First-principles data

* (110)-oriented InN2Sc surface [P4/mmm], 9.1 Å thick layer: rev-vdW-DF2 E_vac − E_VBM 4.05 eV
* MoN [P63/mmc], S substituting for N, 1 in 16: DFT (PBE) near-Fermi-level density of states (DOS, window half-width ≈ 0.4 eV) 0.469 states/eV per atom
* Cd2ZnS2Se [P3m1], (11-20) surface, 4.1 Å film: DFT (PBE) surface energy per unit area 0.21 J m⁻²
* hcp Li [P63/mmc], substitutional Cd atom, on 1 of 48 sublattice sites: DFT-LDA near-Fermi-level density of states (DOS, window half-width ≈ 0.4 eV) 0.457 states/eV per atom
* Mo2TaW3 [Cm]: r2SCAN meta-GGA heat of formation -0.08 eV per atom
* La2SSe2 [P-6m2]: HSE06@PBE calculated VBM–CBM gap 1.99 eV
* GeSiW [I4mm]: r²SCAN+D3(BJ)-ATM density of states at the Fermi energy 0.075 states/eV per atom
* Mo2Se8TaW [P-6m2], Sb dopant on a Mo site, 16.7% Sb doping: optB88-vdW near-Fermi-level density of states (DOS, window half-width ≈ 0.4 eV) 0.299 states/eV per atom
* HfO9Sr3Ti2 [P-3m1]: WC mean atomic volume 12.4 Å^3/atom
* AlAs3Ga4P2 [R3m]: AM05 mh* (harmonic average over directions) 0.169 m₀
* matlockite (ClFPb) [P4/nmm], neutral F monovacancy, 24-atom supercell: DFT-LDA net spin magnetic moment per cell 1 μ_B, maximum site-projected spin moment 0.243 μ_B
* (110)-oriented CsCl-type MnRh surface, 6.3 Å thick layer: DFT (PBEsol) near-Fermi-level density of states (DOS, window half-width ≈ 0.2 eV) 1.216 states/eV per atom, DOS spin polarization near EF 42.66 %, maximum site-projected spin moment 3.634 μ_B
* S2W, 2D slab: DFT-LDA electron affinity 3.99 eV
* Pd2In3 [P-3m1], (10-10) surface, 4.0 Å film: DFT (PBE) surface energy per unit area 1.00 J m⁻²
* AlLuO3 [R3c]: DFT (PBEsol) mean atomic volume 10.0 Å^3/atom
* (100)-oriented monoclinic Ga2O3 surface, 17.9 Å thick layer: RPBE E_vac − E_VBM 6.85 eV